Calculated properties

According to harmonic transition-state theory on optB88-vdW//rev-vdW-DF2, the fragmentation of adsorbed Al(CH3CH(CH2)CH3)3 into surface-bound Al(CH3CH(CH2)CH3)2 and CH3CH(CH2)CH3 species on the (111) face of Al3Sc terminated by aluminum and scandium (remark: the same calculation in rev-vdW-DF2 missed its lab check on barriers) has a log₁₀ of the forward rate constant k_f (s⁻¹) at 200 °C of 8.5, a log₁₀ of the forward rate constant k_f (s⁻¹) at 300 °C of 9.0, a log₁₀ of the forward rate constant k_f (s⁻¹) at 400 °C of 9.4, a log10 of the backward rate constant in site⁻¹ s⁻¹ at 300 °C and unit coverages of 5.7 and a reactive sticking coefficient at 300 °C (log10) of 0.0.
At the r²SCAN level, a Ga atom (neighbours O at 1.83, 1.88, 1.97, 2.01 and 2.04 Å; H at 2.05 Å; nearest metal Ga at 2.98 Å; 2.03 Å from the defect) at an O vacancy holding one H (charge 0; as H on metal; the missing O was bonded to 3 Ga; nearest metals Ga at 1.8 Å, Ga at 2.0 Å, Ga at 2.7 Å, Ga at 3.1 Å and Ga at 3.4 Å) in non-crystalline In-Ga oxide of metal composition In:Ga = 1:5 (remark: a learned potential made the glass; this form is never the stable one in HSE06) shows a site-projected s spin magnetisation (PAW sphere) of 0.005 electrons, a p spin population ρ_p inside the atom's PAW sphere of 0.005 electrons and a d spin density integrated over the atom's PAW sphere of 0.002 electrons.